Computed values

AlN (P63mc) with C on 6.25% of the Al sites (3.0×10²¹ cm⁻³), periodic array of neutral dopants, at the undoped r2SCAN lattice, site symmetry m, no spin-orbit coupling by TASK on r2SCAN geometries (remark: not checked against measurements) -> calculated centroid of the majority-spin C p-derived in-gap level, measured from the valence band maximum 3.22 eV, calculated E_min − E_VBM of the majority-spin C p in-gap band 3.07 eV, calculated top of the majority-spin C p level in the gap above the valence band edge 3.33 eV, filling fraction of the majority-spin C p impurity level within the gap 100 %, percentage of the majority-spin C p in-gap level residing on the C atom 49 %